Computed values

[r2SCAN+rVV10] glassy In20Ge14Se50S16 (at.%) (remark: a learned potential made the glass): harmonic heat capacity (100 K) = 0.214 J/(g K), harmonic heat capacity (150 K) = 0.258 J/(g K), harmonic heat capacity (200 K) = 0.281 J/(g K), harmonic heat capacity (250 K) = 0.294 J/(g K), harmonic heat capacity (300 K) = 0.301 J/(g K), harmonic heat capacity (400 K) = 0.310 J/(g K)
[r2SCAN+rVV10] glassy (Al2O3)0.267(SnO2)0.473(In2O3)0.153(Ga2O3)0.107 (remark: a learned potential made the glass): harmonic heat capacity (500 K) = 0.549 J/(g K), harmonic heat capacity (600 K) = 0.571 J/(g K)
[r2SCAN+rVV10] glassy Ge24Sb40Se36 (at.%) (remark: a learned potential made the glass): harmonic heat capacity (100 K) = 0.197 J/(g K), harmonic heat capacity (150 K) = 0.228 J/(g K), harmonic heat capacity (200 K) = 0.242 J/(g K), harmonic heat capacity (250 K) = 0.249 J/(g K), harmonic heat capacity (300 K) = 0.253 J/(g K), harmonic heat capacity (400 K) = 0.258 J/(g K)
[r2SCAN+rVV10] glassy Sb39Te61 (at.%) (remark: a learned potential made the glass): harmonic heat capacity (100 K) = 0.169 J/(g K), harmonic heat capacity (150 K) = 0.184 J/(g K), harmonic heat capacity (200 K) = 0.190 J/(g K), harmonic heat capacity (250 K) = 0.193 J/(g K), harmonic heat capacity (300 K) = 0.195 J/(g K), harmonic heat capacity (400 K) = 0.197 J/(g K)